Crystal & Space group & System & Theory & Remark & Result \\
\hline
Rh in place of one Co atom 1.9 Å below the Co/Si-terminated CoSi2(110) surface & - & - & RPBE on rescaled rev-vdW-DF2 geometries & the same calculation in rev-vdW-DF2 missed its lab check on pure metals & Rh-on-Co substitutional formation energy E$_{form}$ with chemical potentials from the elemental solids (Co ferromagnetic) 0.01 eV; energy of the impurity at this site relative to the same kind of site 3.8 Å deep (negative means more stable here) 0.07 eV \\
InAl$_{7}$N$_{8}$ & #8 & Ir-on-In substitution, ordered alloy & HSE06 & spin-orbit coupling matters here, and is left out; less sure for a partly filled d or f shell; the host's gap may be too narrow & (2+/1+) thermodynamic transition level above the valence band edge 1.60 eV; (2+/1+) thermodynamic transition level below the conduction band edge 2.94 eV; (1+/0) thermodynamic transition level above the valence band edge 2.31 eV; (1+/0) thermodynamic transition level below the conduction band edge 2.23 eV; (0/1-) thermodynamic transition level above the valence band edge 3.00 eV; (0/1-) thermodynamic transition level below the conduction band edge 1.54 eV \\